[r²SCAN] Pd2Ta (space group Immm, No. 71): E_form = -0.46 eV atom⁻¹
[r²SCAN] GeSc4Te3 (space group Cmmm, No. 65): E_form = -1.27 eV atom⁻¹